Computed values

1. hexagonal H4NF in P63mc: PBE+D3 shear modulus (Hill average) 5.88 GPa, Young's modulus (Hill average) 16.70 GPa, elastic constant C11 42.74 GPa, elastic constant C12 31.86 GPa, elastic constant C13 28.38 GPa
2. tetragonal Na2Mg3P2S in P4/mmm: PET-OMAD-S (machine-learned potential) shear modulus (Hill average) 29.57 GPa, Young's modulus (Hill average) 74.69 GPa, elastic constant C11 93.13 GPa, elastic constant C12 35.09 GPa, elastic constant C13 23.25 GPa, elastic constant C33 124.2 GPa
3. orthorhombic perovskite MgGeO3: rigid-ion Morse (force field) shear modulus (Hill average) 125.9 GPa, Young's modulus (Hill average) 317.1 GPa, Poisson's ratio (Hill average) 0.259, longitudinal speed of sound in a polycrystal 8.693 km/s, transverse speed of sound in a polycrystal 4.957 km/s, elastic Debye temperature 777.4 K; vs measured: MgGeO3 (ilmenite structure, R-3): longitudinal speed of sound 7.97 km/s (polycrystal), transverse speed of sound 4.21 km/s (polycrystal)
4. tetragonal TaHfSi2 in P4/mmm: PET-OMat-S (machine-learned potential) shear modulus (Hill average) 47.11 GPa, Young's modulus (Hill average) 126.7 GPa, elastic constant C11 198.2 GPa, elastic constant C12 165.7 GPa, elastic constant C13 41.07 GPa, elastic constant C33 335.0 GPa
5. B3Al2Sb5 in Imm2: SevenNet-0 (machine-learned potential) shear modulus (Hill average) 27.75 GPa, Young's modulus (Hill average) 74.42 GPa, Poisson's ratio (Hill average) 0.341, Vickers hardness (empirical estimate) 4.190 GPa, longitudinal speed of sound in a polycrystal 4.697 km/s, transverse speed of sound in a polycrystal 2.307 km/s
6. tetragonal Zn3STe2 in I4/mmm: PET-MAD-S 1.6 (machine-learned potential) shear modulus (Hill average) 26.30 GPa, Young's modulus (Hill average) 65.43 GPa, elastic constant C11 99.35 GPa, elastic constant C12 30.35 GPa, elastic constant C13 28.88 GPa, elastic constant C33 42.42 GPa
7. monoclinic AlB5N3As3 in Cm: GFN1-xTB (tight binding) shear modulus (Hill average) 118.4 GPa, Young's modulus (Hill average) 290.1 GPa
8. RbSnBr3 in Pm-3m: PBE shear modulus (Hill average) 8.08 GPa, Young's modulus (Hill average) 21.30 GPa, elastic constant C11 44.59 GPa, elastic constant C12 7.05 GPa, elastic constant C44 4.22 GPa
9. rhombohedral CuAg3Cl4 in R-3m: GFN1-xTB (tight binding) shear modulus (Hill average) 12.44 GPa, Young's modulus (Hill average) 35.15 GPa, elastic constant C11 78.60 GPa, elastic constant C12 50.65 GPa, elastic constant C13 68.93 GPa
10. rhombohedral ordered Ga0.5Al0.125In0.375As in R3m: MACE-MPA-0 (machine-learned potential) shear modulus (Hill average) 24.65 GPa, Young's modulus (Hill average) 64.57 GPa, elastic constant C11 96.90 GPa, elastic constant C12 39.17 GPa, elastic constant C13 31.75 GPa, elastic constant C33 110.6 GPa
11. monoclinic ordered CsSn2Cl2.5Br2.5 in Cm: PBE shear modulus (Hill average) 4.97 GPa, Young's modulus (Hill average) 12.04 GPa, Poisson's ratio (Hill average) 0.212, longitudinal speed of sound in a polycrystal 1.901 km/s, transverse speed of sound in a polycrystal 1.149 km/s
12. monoclinic Ni7Pd in C2/m: EAM (force field) shear modulus (Hill average) 74.53 GPa, Young's modulus (Hill average) 195.8 GPa
13. Cd2ZnSe3 in P3m1: PBEsol shear modulus (Hill average) 18.12 GPa, Young's modulus (Hill average) 49.01 GPa, elastic constant C11 81.95 GPa, elastic constant C12 41.24 GPa, elastic constant C13 38.97 GPa
14. rhombohedral ordered Mg0.5Zn0.5HfO3 in R3: SevenNet-0 (machine-learned potential) shear modulus (Hill average) 55.49 GPa, Young's modulus (Hill average) 148.4 GPa, elastic constant C11 265.2 GPa, elastic constant C12 135.2 GPa, elastic constant C13 94.26 GPa, elastic constant C33 208.9 GPa
15. SrAs2O6 in P-31m: PET-OMat-S (machine-learned potential) shear modulus (Hill average) 55.88 GPa, Young's modulus (Hill average) 143.3 GPa, elastic constant C11 258.4 GPa, elastic constant C12 99.95 GPa, elastic constant C13 48.74 GPa, elastic constant C33 140.0 GPa
16. Al2PAs in R3m: LDA shear modulus (Hill average) 44.09 GPa, Young's modulus (Hill average) 112.3 GPa, elastic constant C11 150.2 GPa, elastic constant C12 53.69 GPa, elastic constant C13 44.31 GPa
17. tetragonal TaTiBa2O6 in P4/mmm: MACE-MPA-0 (machine-learned potential) shear modulus (Hill average) 86.64 GPa, Young's modulus (Hill average) 216.8 GPa, elastic constant C11 292.2 GPa, elastic constant C12 99.24 GPa, elastic constant C13 87.53 GPa, elastic constant C33 199.8 GPa
18. Zn4TeO7 in F-43m: SevenNet-l3i5 (machine-learned potential) shear modulus (Hill average) 32.35 GPa, Young's modulus (Hill average) 89.39 GPa, elastic constant C11 148.0 GPa, elastic constant C12 114.6 GPa, elastic constant C44 50.28 GPa
19. cubic PbTlBr3 in Pm-3m: MACE-MPA-0 (machine-learned potential) shear modulus (Hill average) 5.97 GPa, Young's modulus (Hill average) 16.36 GPa, elastic constant C11 48.28 GPa, elastic constant C12 7.44 GPa, elastic constant C44 1.73 GPa, Poisson's ratio (Hill average) 0.370
20. rhombohedral Cu6Nb7 in R-3m: SevenNet-0 (machine-learned potential) shear modulus (Hill average) 40.97 GPa, Young's modulus (Hill average) 113.7 GPa, elastic constant C11 209.2 GPa, elastic constant C12 143.2 GPa, elastic constant C13 131.0 GPa, elastic constant C33 306.4 GPa
21. tetragonal ordered CaZr0.5Ti0.5O3 in P4/mmm: PBEsol shear modulus (Hill average) 96.47 GPa, Young's modulus (Hill average) 244.8 GPa, elastic constant C11 301.4 GPa, elastic constant C12 146.8 GPa, elastic constant C13 85.44 GPa
22. Ga4AlP5 in I-4: MACE-MPA-0 (machine-learned potential) shear modulus (Hill average) 41.81 GPa, Young's modulus (Hill average) 107.4 GPa, elastic constant C11 130.9 GPa, elastic constant C12 55.18 GPa, elastic constant C13 63.57 GPa, elastic constant C33 122.0 GPa
23. rhombohedral Zr3C in R-3c: MACE-MPA-0 (machine-learned potential) shear modulus (Hill average) 42.60 GPa, Young's modulus (Hill average) 114.5 GPa, elastic constant C11 175.3 GPa, elastic constant C12 92.06 GPa, elastic constant C13 91.47 GPa, elastic constant C33 202.7 GPa
24. trigonal Hf2TaC2Si in P3m1: PET-OMat-S (machine-learned potential) shear modulus (Hill average) 122.0 GPa, Young's modulus (Hill average) 304.2 GPa, elastic constant C11 338.6 GPa, elastic constant C12 109.8 GPa, elastic constant C13 139.7 GPa, elastic constant C33 348.9 GPa